DFT results

With DFT-r2SCAN, we obtain for ordered In<sub>0.25</sub>Al<sub>0.75</sub>Sb (11-20) (space group R3m, No. 160) (slab thickness = 4.4 Å) an ionization energy of 5.30 eV.

With HISS, we obtain for a (100) film of YAl<sub>3</sub>O<sub>6</sub> (around 10 Å in thickness, indices relative to the ordered structure's axes, outermost Al exchanged for Sc) an ionization energy of 3.61 eV.

Calculations on the (010) surface of ThZrTiO6 (space group Cm) (3.9 Å film) with DFT-PBEsol yield an ionization energy of 6.76 eV.

Calculations on In<sub>6</sub>P<sub>2</sub>As<sub>3</sub>Sb (110) (space group P2/m, No. 10) (slab thickness = 3.4 Å) with rMS-RPBEl yield an ionization energy of 4.45 eV.

Calculations on ScTaCo<sub>2</sub>Bi<sub>2</sub> (010) (space group Pmn2<sub>1</sub>, No. 31) (slab thickness = 8.6 Å) with HSE03+SOC yield an ionization energy of 4.26 eV.

Calculations on Rb<sub>2</sub>K<sub>2</sub>OBr<sub>2</sub> (100) (space group I4/mmm, No. 139) (slab thickness = 10.3 Å) with DFT-r2SCAN yield an ionization energy of 2.60 eV.

With HSE06+D3, we obtain for a sheet of LiInI<sub>4</sub>O<sub>12</sub> (space group P-1, No. 2) (1L) an ionization energy of 7.84 eV.

Calculations on SrCaNF (11-20) (space group R3m, No. 160) (slab thickness = 10.8 Å) with DFT-r2SCAN yield an ionization energy of 2.70 eV.